Compound	Case	Theory	Remark	log10[uptake rate on Mo(110) / uptake rate on Al2O3] at 150 °C	log10[uptake rate on Mo(110) / uptake rate on Al2O3] at 250 °C	log10[uptake rate on Mo(110) / uptake rate on Al2O3] at 350 °C
clean Mo(110) compared with amorphous Al2O3 with an OH density of 7.2 nm⁻²	initial uptake of trimethylindium with no inhibitor, p_precursor = 10 Pa	transition-state theory on rev-vdW-DF2//r²SCAN+rVV10 (no better than guessing on published processes)	this method missed its lab check on sticking probabilities; first steps on ideal surfaces, not a film's selectivity; one patch of a glass that a learned potential made; the slab has a lower form; this approach missed its lab check on selectivity; uptake on Mo(110) may be too high	0.0	0.0	0.1